When the recoil ejection of HfS from the surface of reconstructed bare monoclinic HfO₂(001) with O then replaced by S at 11.4 per nm² (outward-normal kick to the whole HfS group incl. shared ligands, 2 Hf-O, 4 Hf-S and 2 S-Hf bonds to the surface, Hf 1.36 Å below the highest atom, 1.06 nm² cell, 0 K) is calculated with DFT-r2SCAN, the mean Bader charge on the bonded Hf neighbors before the kick is 2.30 e, the mean Bader charge on the bonded O neighbors before the kick is -1.30 e and the mean Bader charge on the bonded S neighbors before the kick is -1.11 e.